DFT results

Ba2ZrFeO6 (space group Fm-3m); vdW-DF-C09; average DOS within approximately ±0.4 eV of the Fermi level: 0.320 states/eV per atom; spin polarisation of the electronic states near the Fermi level: -95.53 %; maximum spin magnetic moment on a single atom: 1.632 μ_B
Sr2Au3Ga6 (space group P31m); r²SCAN; average DOS within approximately ±0.4 eV of the Fermi level: 0.390 states/eV per atom
La₅Ag₂Sb (space group I4/mcm, no. 140), Li substituting for Ag, 1 in 8; PBEsol; average DOS within approximately ±0.4 eV of the Fermi level: 1.298 states/eV per atom
ZnIn₂ (space group Fm3̄m, no. 225), Cd substituting for In, 1 in 16; r²SCAN (remark: doubtful); average DOS within approximately ±0.4 eV of the Fermi level: 0.327 states/eV per atom
Ba₄La₃YTe₈ (space group R3̄m, no. 166), neutral Te vacancy (next to 3 Ba and 3 La), 32-atom cell; r²SCAN; average DOS within approximately ±0.4 eV of the Fermi level: 0.581 states/eV per atom
Re₄Al₁₁ (space group P1̄, no. 2), neutral Re on the Al site (site 5 of 6), 30-atom cell; PBEsol; average DOS within approximately ±0.4 eV of the Fermi level: 0.297 states/eV per atom
TiCu₃Te₃Se (space group R3m, no. 160); BEEF-vdW; average DOS within approximately ±0.4 eV of the Fermi level: 0.643 states/eV per atom
Rh₂Pd₁₃ (space group P1̄, no. 2), Ag substituting for Rh, 1 in 4; PBEsol; average DOS within approximately ±0.4 eV of the Fermi level: 1.656 states/eV per atom